Calculated properties

compound & space group & system & functional & remark & result \\
\hline
In-Ga-Zn oxide (amorphous, 2:2:1 metal atomic ratio) & - & H atom (of a hydroxyl; nearest O at 0.970 and 2.11 Å; its O has Zn at 2.10 Å (which has 5 O), In at 2.23 Å (5 O), Ga at 2.30 Å (4 O)) at interstitial H (charge -1; as a hydroxyl; nearest metals Zn at 2.5 Å, Ga at 2.5 Å, In at 2.7 Å, Ga at 2.8 Å and Ga at 2.8 Å) & HSE06 on r²SCAN geometries & such values missed their lab check, which had only other elements; a learned potential made the glass; metals trap two of the electrons, and in HSE06 such forms are almost never as stable as charge +1 & ²H quadrupolar coupling constant (C_Q) 0.287 MHz; quadrupole asymmetry parameter η 0.06 \\
oxygen vacancy (V_O) close to the interface between amorphous HfO$_{2}$ and amorphous InGaZn$_{4}$O$_{7}$ & - & 5.5 Å into the amorphous InGaZn4O7 from interface 1, at a site bonded to 1 In + 3 Zn & HSE06 & one site in one model & total spin magnetization in charge state 0 0.00 μB; d(Zn–Zn), shortest across the vacancy in the 0 charge state 2.79 Å \\
free pair of neutral cobalt and indium atoms & - & lowest electronic state found, relative to the separate atoms & scalar-relativistic Hartree-Fock & not checked against measurements & E$_{int}$ at R = 0.7 Å 617.3 eV; E$_{int}$ at R = 0.8 Å 377.5 eV; E$_{int}$ at R = 0.9 Å 242.2 eV; E$_{int}$ at R = 1 Å 157.9 eV; E$_{int}$ at R = 1.1 Å 104.0 eV; E$_{int}$ at R = 1.2 Å 69.11 eV \\
SiO$_{2}$ on Si$_{0.75}$Ge$_{0.25}$(001) coherently strained to Si & - & Si dangling bond (backed by two Si and one Ge, a model of the Pb1 centre) near the interface, 1.0 Å into the Si0.75Ge0.25 from interface 1, total charge 0, reaction: Si• + HF → Si-F + H & RPBE & one path at one site in one model; an end point may not be fully relaxed; the path dips below its start; not checked against measurements & initial-state energy relative to the isolated neutral dangling bond and gas-phase HF 0.30 eV \\
In-Ga-Zn oxide (amorphous, 5:1:3 metal atomic ratio) & - & O atom (bonded to 2 In and 2 Zn; 3.08 Å from the defect) at an O vacancy holding one H (charge +1; as H on metal; the missing O was bonded to 2 In, 1 Ga and 1 Zn; nearest metals In at 2.0 Å, In at 2.2 Å, Zn at 2.5 Å, Ga at 2.8 Å and Zn at 3.6 Å) & HSE06 on r²SCAN geometries & such values missed their lab check; a learned potential made the glass; the structure isn't a minimum in HSE06 & ¹⁷O quadrupolar coupling constant C_Q -2.04 MHz \\
AlAu & P2$_{1}$/m & Cl interstitial (Cl$_{i}$), cell with β = 92° & RPBE + defect scattering theory & not checked against measurements; a host atom left its site as it relaxed; may depend on the cell's size & Tr(Δρ$_{0}$)/(3c) (c → 0) 26.0 μΩ cm per at.% \\
clean Mo(110) vs. methylated amorphous SiO$_{2}$ as a proxy for SiOCH, with Si-CH$_{3}$ and OH densities of 2.8 and 1.4 nm⁻² & - & initial uptake of MoCl5 after the inhibitor acetylacetone (enol) (100 Pa; a layer with a one-molecule gap in each cell wherever it stays), precursor at 10 Pa & transition-state theory on optB88-vdW//r²SCAN+rVV10 (no better than guessing on published processes) & r2SCAN+rVV10 missed its lab check on sticking probabilities; first steps on ideal surfaces, not a film's selectivity; one patch of a glass that a learned potential made; the slab may have a lower form; this approach missed its lab check on selectivity; uptake on Mo(110) may be too high & log10 of the uptake rate ratio of Mo(110) to SiOCH at 250 °C 2.3; log10 of the uptake rate ratio of Mo(110) to SiOCH at 400 °C 2.9; log10 of the uptake rate ratio of Mo(110) to SiOCH at 550 °C 3.2 \\
gaseous Mo(CH3O)(OH)Cl2 & - & - & r²SCAN-D4//ωB97X-D3(BJ) & the singlet is spin-contaminated, so the true gap may be twice this & ΔE$_{ST}$ (singlet minus triplet) 41.2 kJ mol⁻¹ \\
GaAs(110), with one OH on each top Ga and one H on each top As & - & etch step *Ga + *AsH + HF(g) + HF(g) → *Ga-F + *AsH-H + HF(g) (HF splitting its H-F bond over Ga and AsH, with a second HF as the proton's relay), 1.35 nm² cell & transition-state theory on HSE06-D3(BJ)//r²SCAN+rVV10 & not checked against measurements; the products lie above the transition state; the surface is metastable, as it has a lower form & log10 k (k in s⁻¹) at 25 °C, starting from the adsorbed state -31.1; log10 k (k in s⁻¹) at 250 °C, starting from the adsorbed state -12.0; log10 k (k in s⁻¹) at 600 °C, starting from the adsorbed state -1.9 \\
Cl2 adsorbed on bare InP(110) & - & coverage 0.68 per nm², intact & r²SCAN+rVV10 & at best metastable, as a reacted form is lower in r2SCAN+rVV10 & shortest bond from adsorbate Cl to surface In 2.63 Å; largest change in Cl-Cl bond length on adsorption 0.214 Å \\
bare Ru(0001) & - & reaction RuCp2 → C10H9Ru* + H* (by C-H scission; RuCp2 = bis(cyclopentadienyl)ruthenium) at a full inhibitor layer of 3-hexyne (bound by hexyne → C6H9* + ½ H2; 3.2 per nm²), less one molecule per cell,, 1.57 nm² cell, gas at 10 Pa & transition-state theory on rev-vdW-DF2//r²SCAN+rVV10 & not checked against measurements; an unconfirmed saddle; with estimated vibrations & k$_{B}$ T² d ln k/dT for the reaction from the adsorbed state at 250 °C 1.13 eV; log10 k$_{fwd}$ (k$_{fwd}$ in s⁻¹, adsorbed reactant) at 250 °C 1.2; log10 of the reverse rate constant in s⁻¹ at 250 °C 8.8; log10 of the reactive uptake coefficient at 250 °C -11.8 \\
O-site vacancy in the amorphous phase of InGaZnO$_{4}$ & - & mean over samples & HISS + transition-state theory with r²SCAN prefactors & a learned potential made the glass; not checked against measurements & log D (base 10, D in cm²/s) at 100 °C with E$_{F}$ pinned at the CBM and trapping in the 0 charge state -24.6; log D (base 10, D in cm²/s) at 200 °C with E$_{F}$ pinned at the CBM and trapping in the 0 charge state -19.6; log D (base 10, D in cm²/s) at 300 °C with E$_{F}$ pinned at the CBM and trapping in the 0 charge state -16.4; log D (base 10, D in cm²/s) at 400 °C with E$_{F}$ pinned at the CBM and trapping in the 0 charge state -14.1 \\
reaction AlH2(Me-amd)* → AlH2* + Me-amd* on Al-terminated θ-CuAl2(001) & - & Me-amd: N,N'-dimethylacetamidinate & harmonic transition-state theory on r²SCAN+rVV10//rev-vdW-DF2 & the same calculation in rev-vdW-DF2 missed its lab check on barriers; DFT didn't follow the whole path & log10 of the forward rate constant in s⁻¹ at 200 °C 3.3; log10 of the forward rate constant in s⁻¹ at 300 °C 5.3; log10 of the forward rate constant in s⁻¹ at 400 °C 6.7; log10 of the reverse rate constant in s⁻¹ at 300 °C, per site at unit coverages 7.3; log10 of the reaction probability per incident gas molecule at 300 °C 0.0 \\
Al(CH$_{3}$)ClF on the Al/Rh-terminated (110) surface of RhAl & - & - & rev-vdW-DF2 & this method missed its lab check; some starts fell apart, so it may be short-lived & adsorbate binding energy (negative = attractive) -1.89 eV; reaction energy of formation from solid aluminum and the gases CH$_{4}$, HCl, HF and H$_{2}$ -3.69 eV \\
cubic AlP & - & Ni substitutional on Al (Ni$_{Al}$), in the growth that favours it most, with chemical potentials relative to the elements of -0.66 eV for Ni and -1.19 eV for Al & r²SCAN with HSE06 band edges & an unsure finite-size correction; not checked against measurements & ΔE$_{f}$(q = -3) with the Fermi energy at the VBM 8.58 eV \\
clean TiN(100) & - & C atom (in C3H5O2; bonded to 2 H and 2 C) of reacted EtCOOH (split into C3H5O2 (on Ti) and H (on Ti)), coverage 0.86 per nm² & r²SCAN on r²SCAN+rVV10 geometries & other products may be lower & Bader effective charge of carbon in the ground state 0.08 e \\